Computed values

r2SCAN molecular dynamics gives the recoil ejection of HCl from the surface of amorphous SiO$_{2}$ bearing OH, reconstructed and then loaded with 0.7 HCl per square nanometre (HCl kicked as a whole along the outward surface normal, no covalent bonds to the surface, Cl 0.22 Å below the highest atom, 1.45 nm² cell, 0 K) (remark: not checked against measurements; a learned potential made the glass) an est. post-escape outward K.E. of HCl (recoil energy 0.5007 eV) of 0.01 eV, an est. post-escape outward K.E. of HCl (recoil energy 0.5891 eV) of 0.11 eV and an est. post-escape outward K.E. of HCl (recoil energy 0.9818 eV) of 0.52 eV.